Computed values

isolated He⁰–Cd⁰ atom pair, lowest-lying state found, central collision (b = 0), energy in the centre-of-mass frame by scalar-relativistic ωB97M-V (remark: not checked against measurements) -> distance of closest approach at 1000 eV 0.2785 Å, distance of closest approach at 3000 eV 0.157 Å
SiGe (F-43m) at a substitutional Ga doping level of 3.7×10²⁰ cm⁻³ (Ge-site dopant fraction x = 1.56%), ordered alloy, neutral dopants in a periodic supercell, undoped r2SCAN lattice parameters, without SOC by TASK on r2SCAN geometries (remark: not checked against measurements) -> number of free holes contributed by each dopant atom 1
C in Fd-3m, Ru on C's site, neutral, 1e20 defects/cm³ by r2SCAN + T-matrix and Boltzmann transport (remark: this method missed its lab check) -> lattice thermal conductivity reduction at 300 K 77 %, excess thermal resistivity at 300 K 1.4 m K/kW
N2 adsorbed on Si-terminated tetragonal MoSi2(112) precovered with 9.7 N per nm², 1.24 nm² cell by rev-vdW-DF2 (remark: this method missed its lab check on clean surfaces; the surface itself rearranges; the layer has a lower arrangement that the search missed; may include a further rebuilding of the surface) -> binding energy to the surface (negative if bound) -0.14 eV, shift in adsorption energy vs. the clean surface (positive if weaker) -0.02 eV